DFT results

Ru2Ir9Co (P4/mmm), -1% biaxial strain in the (100) plane; optPBE-vdW; density of electronic states g(E) within roughly 0.4 eV on either side of the Fermi level: 0.984 states/eV per atom; near-E_F spin polarization: -0.12 %
Ti6O (P-31c), +2.4% biaxial strain in the (10-10) plane; r2SCAN; density of electronic states g(E) within roughly 0.4 eV on either side of the Fermi level: 0.794 states/eV per atom; strain energy E_s: 9.370 meV atom⁻¹; direction-averaged in-plane stress σ_ip (positive for tension): 4.683 GPa
Ta11Mo (Cmmm); optB88-vdW; density of electronic states g(E) within roughly 0.4 eV on either side of the Fermi level: 1.239 states/eV per atom
W2VSnS8 (P3m1); HSE06; density of electronic states g(E) within roughly 0.4 eV on either side of the Fermi level: 0.265 states/eV per atom; near-E_F spin polarization: 42.30 %; largest local magnetic moment (spin contribution): 1.216 Bohr magnetons
CoTl2 (Fddd); PBEsol; density of electronic states g(E) within roughly 0.4 eV on either side of the Fermi level: 0.975 states/eV per atom; near-E_F spin polarization: -45.63 %; largest local magnetic moment (spin contribution): 0.713 Bohr magnetons
WTiSn2Se8 (C2/m), -1% biaxial strain in the (001) plane; HLE17 (remark: doubtful: the average over energy may be far from the value at the Fermi level itself, and can even change the other way); density of electronic states g(E) within roughly 0.4 eV on either side of the Fermi level: 0.507 states/eV per atom
Pb3MnBi2O9 (P-3m1); HSE06; density of electronic states g(E) within roughly 0.4 eV on either side of the Fermi level: 0.071 states/eV per atom; near-E_F spin polarization: 10.10 %; largest local magnetic moment (spin contribution): 3.089 Bohr magnetons
ordered Pd5Se0.5S3.5 (P1); optB88-vdW; density of electronic states g(E) within roughly 0.4 eV on either side of the Fermi level: 0.447 states/eV per atom
Pd5Cu3 (C2/m); v2-sregTM; density of electronic states g(E) within roughly 0.4 eV on either side of the Fermi level: 1.221 states/eV per atom
Ti2TaMoC3 (P-1); rMS-RPBEl; density of electronic states g(E) within roughly 0.4 eV on either side of the Fermi level: 0.418 states/eV per atom
NaRuFeP2 (F222), F222 order; r2SCAN; density of electronic states g(E) within roughly 0.4 eV on either side of the Fermi level: 0.495 states/eV per atom; energy relative to the I-4m2 ordering: -12.44 meV atom⁻¹
Cu2NI (P-6m2); AM05; density of electronic states g(E) within roughly 0.4 eV on either side of the Fermi level: 0.404 states/eV per atom